Simulation summary

When La₆Rh₂CoAu in R3 is calculated with HISS, the near-Fermi-level density of states (DOS, window half-width ≈ 0.4 eV) is 0.648 states/eV per atom. When Br substituting for O (site 1 of 2) in Cu4O3 in I41/amd (1 in 12) is calculated with EV93, the near-Fermi-level density of states (DOS, window half-width ≈ 0.4 eV) is 0.481 states/eV per atom, the spin polarization near E_F is -1.40 %, the total magnetic moment per cell is 1.837 μ_B and the max. atomic spin moment m_s is 0.398 μ_B. When TiMoAlC in P63mc is calculated with DFT-PBEsol, the near-Fermi-level density of states (DOS, window half-width ≈ 0.4 eV) is 0.421 states/eV per atom. When F(N) (site 2 of 4) in Zr₇C₃N₄ in Cm (sublattice concentration 1/12) is calculated with DFT-PBEsol, the near-Fermi-level density of states (DOS, window half-width ≈ 0.4 eV) is 0.265 states/eV per atom. We ran DFT-PBEsol on neutral V(F) in LaRhPF in P4/nmm (32 atoms per supercell) and found that its near-Fermi-level density of states (DOS, window half-width ≈ 0.4 eV) is 0.504 states/eV per atom. When neutral Al(Nb) in Nb₂V₃Al in R3̄m (24 atoms per supercell) is calculated with DFT-r2SCAN, the near-Fermi-level density of states (DOS, window half-width ≈ 0.4 eV) is 0.971 states/eV per atom. We ran HSE12s on neutral Irᵢ in Mg₃Y₃IrPt₂ in P31m (27 atoms per supercell) and found that its near-Fermi-level density of states (DOS, window half-width ≈ 0.4 eV) is 0.504 states/eV per atom. When neutral Sᵢ in TaW₃S₇Te in P3m1 (36 atoms per supercell) is calculated with BEEF-vdW (remark: doubtful: the cells may differ in a second way, such as a distortion that only some of them made, so their differences needn't come from the stated change), the near-Fermi-level density of states (DOS, window half-width ≈ 0.4 eV) is 0.225 states/eV per atom. When Mo(Cr) in Cr₂InS₄ in I4₁/amd (sublattice concentration 1/8) is calculated with DFT-r2SCAN, the near-Fermi-level density of states (DOS, window half-width ≈ 0.4 eV) is 0.366 states/eV per atom, the spin polarization near E_F is 60.76 %, the total magnetic moment per cell is 26.37 μ_B and the max. atomic spin moment m_s is 3.251 μ_B. We ran DFT-PBEsol on Sb substituting for Ta in TaPd2 in Immm (1 in 9) and found that its near-Fermi-level density of states (DOS, window half-width ≈ 0.4 eV) is 0.604 states/eV per atom. When neutral V(Pd) (site 4 of 5) in NbPd₁₄Al in P4/mmm (32 atoms per supercell) is calculated with r2SCAN+SOC, the near-Fermi-level density of states (DOS, window half-width ≈ 0.4 eV) is 0.862 states/eV per atom. We ran DFT (LDA) on Se(N) in Sc₄InGaN₂ in P6̄m2 (sublattice concentration 1/8) and found that its near-Fermi-level density of states (DOS, window half-width ≈ 0.4 eV) is 0.512 states/eV per atom. When In(Ta) in 1T-TaS₂ in P3̄m1 (sublattice concentration 1/9) is calculated with DFT-PBEsol, the near-Fermi-level density of states (DOS, window half-width ≈ 0.4 eV) is 0.432 states/eV per atom. We ran DFT-r2SCAN on HfFe₆Zn₆ in C2/m and found that its near-Fermi-level density of states (DOS, window half-width ≈ 0.4 eV) is 0.612 states/eV per atom, its spin polarization near E_F is -34.85 % and its max. atomic spin moment m_s is 2.683 μ_B. When Te(Se) (next to 3 Ag and 1 In) in AgInSe₂ in P3m1 (sublattice concentration 1/18) is calculated with DFT-PBEsol, the near-Fermi-level density of states (DOS, window half-width ≈ 0.4 eV) is 0.203 states/eV per atom. We ran optB88-vdW on Fe15GaAl4 in P4/mmm and found that its near-Fermi-level density of states (DOS, window half-width ≈ 0.4 eV) is 0.745 states/eV per atom, its spin polarization near E_F is -25.15 % and its max. atomic spin moment m_s is 2.319 μ_B. When MnFe₁₄Co in Cmmm is calculated with DFT-PBEsol, the near-Fermi-level density of states (DOS, window half-width ≈ 0.4 eV) is 0.987 states/eV per atom, the spin polarization near E_F is 32.73 % and the max. atomic spin moment m_s is 2.284 μ_B. We ran SOGGA on Cr₂RhN in P6̄m2 and found that its near-Fermi-level density of states (DOS, window half-width ≈ 0.4 eV) is 0.879 states/eV per atom. When La₄IrRh₃Au₂ in Cm is calculated with r2SCAN-L, the near-Fermi-level density of states (DOS, window half-width ≈ 0.4 eV) is 0.637 states/eV per atom and the La₂Rh₂Au–La₂Ir₂Au mixing energy (Cmmm endmembers as reference) is -0.915 meV/atom. We ran DFT-r2SCAN on Co(Ni) in Hf₂ZrNi in P4/mmm (sublattice concentration 1/8) and found that its near-Fermi-level density of states (DOS, window half-width ≈ 0.4 eV) is 0.925 states/eV per atom. When Co(Ni) (site 1 of 2) in Hf₂TiPd₂Ni₂Sb₄ in P1 (sublattice concentration 1/6) is calculated with DFT-PBEsol, the near-Fermi-level density of states (DOS, window half-width ≈ 0.4 eV) is 0.418 states/eV per atom. When FePt₃Ni₂ in Cmmm is calculated with r2SCAN+rVV10, the near-Fermi-level density of states (DOS, window half-width ≈ 0.4 eV) is 0.814 states/eV per atom, the spin polarization near E_F is -58.00 % and the max. atomic spin moment m_s is 3.428 μ_B. When neutral V(Pd) (site 1 of 3) in SrPd₄Si in Pmma (24 atoms per supercell) is calculated with DFT-r2SCAN, the near-Fermi-level density of states (DOS, window half-width ≈ 0.4 eV) is 0.330 states/eV per atom. When CuIr₂Al₄ in P4/mmm is calculated with DFT (LDA), the near-Fermi-level density of states (DOS, window half-width ≈ 0.4 eV) is 0.364 states/eV per atom. We ran DFT-r2SCAN on Re(Mn) in Sc₃Zr₃MnSb₂ in P6̄2m (16.7% Re substitution) and found that its near-Fermi-level density of states (DOS, window half-width ≈ 0.4 eV) is 0.849 states/eV per atom, its spin polarization near E_F is 26.65 %, its total magnetic moment per cell is 12.87 μ_B and its max. atomic spin moment m_s is 3.216 μ_B. When Sb(Te) (site 2 of 2) in KZrTe₂ in R3m (sublattice concentration 1/14) is calculated with DFT-r2SCAN, the near-Fermi-level density of states (DOS, window half-width ≈ 0.4 eV) is 0.524 states/eV per atom. We ran DFT-HSE06 on neutral V(Ta) in a sheet of PtTa₂Se₆ (27 atoms per supercell) and found that its near-Fermi-level density of states (DOS, window half-width ≈ 0.4 eV) is 0.129 states/eV per atom. When a neutral Nb vacancy in Nb2PtNi in I4/mmm (36-atom cell) is calculated with DFT-r2SCAN, the near-Fermi-level density of states (DOS, window half-width ≈ 0.4 eV) is 0.773 states/eV per atom. When Y₂Rh₅P₂ in P4/mmm is calculated with HSE12s, the near-Fermi-level density of states (DOS, window half-width ≈ 0.4 eV) is 0.360 states/eV per atom. When a neutral H interstitial in MgHf12Al3 in P4/mmm (32-atom cell) is calculated with DFT-PBEsol, the near-Fermi-level density of states (DOS, window half-width ≈ 0.4 eV) is 0.748 states/eV per atom. We ran DFT-PBEsol on Pb₂TiNbO₆ in P4/mmm and found that its near-Fermi-level density of states (DOS, window half-width ≈ 0.4 eV) is 0.270 states/eV per atom. When Ca(Ba) in Ba₂PdCuAl₆ in R3̄m (sublattice concentration 1/8) is calculated with GAM, the near-Fermi-level density of states (DOS, window half-width ≈ 0.4 eV) is 0.321 states/eV per atom.